Calculated properties

r²SCAN0 gives C3IN [P21/m] a theoretical band gap of 5.2 eV.
EAM (force field) gives Mo<sub>2</sub>Ti<sub>3</sub> [R-3m, No. 166] (remark: without LO-TO splitting) a highest zone-center phonon frequency of 299 cm-1.
r²SCAN+rVV10+SOC predicts that Sn<sub>8</sub>SSe<sub>3</sub>Te<sub>4</sub> [R-3m, No. 166] (remark: doubtful: it includes the strain energy of another functional's geometry) has a formation energy of -0.3 eV/atom.
GGA-PBEsol predicts that Ca4Bi2O [I4/mmm] (remark: doubtful) has a static dielectric constant of 33.
HSE predicts that Bi<sub>2</sub>PdBa [Cmcm, No. 63] has a formation energy of -0.8 eV/atom.
LDA predicts that zinc aluminum selenide [I-42m, No. 121] has a theoretical band gap of 2.1 eV. In the lab, ZnAl2Se4 (I-4) shows a band gap of 3.5 eV (single crystal, 298 K).
HSE predicts that In<sub>3</sub>CuCo [P3m1, No. 156] (under biaxial strain of +2% in the (11-20) plane) has a density of states within about 0.2 eV of the Fermi level of 0.301 states/eV per atom.
DD-RSH-CAM predicts that indium tantalate [Cmmm, No. 65] ((001)-plane biaxial strain: +4.5%, cell clamped out of plane) has a theoretical band gap of 4.7 eV.
r²SCAN+D3(BJ)-ATM predicts that cubic perovskite calcium stannate has a lowest optical phonon at the zone centre (negative if imaginary) of -124.8 cm⁻¹, a mean electronic relative permittivity of 3.772, a long-wavelength refractive index (mean over directions) of 1.942 and a birefringence (extraordinary less ordinary index) of 0.000.
LDA predicts that CdPb<sub>4</sub>Se<sub>5</sub> [R-3m, No. 166] has a lowest optical phonon at the zone centre (negative if imaginary) of 36.17 cm⁻¹.
PBEsol+D3(BJ)-ATM gives vacancy-ordered double perovskite Cs2SnBr6 [Fm-3m] (remark: without LO-TO splitting) a highest zone-center phonon frequency of 211 cm-1. Measurements on it find a highest zone-centre phonon of 222 cm⁻¹ (298 K, nu3 (t1u) mode).
v2-sregTM predicts that ZnCuLa<sub>2</sub>N [P4/mmm, No. 123] has a density of states within about 0.4 eV of the Fermi level of 0.635 states/eV per atom.